* gaseous RhI3⁻, quartet, anion of: rhodium triiodide: ωB97X-D3(BJ) (remark: a ground state's spin is unsure) center-to-ligand Rh-I separation 2.612 Å, I-Rh-I bond angle 120 °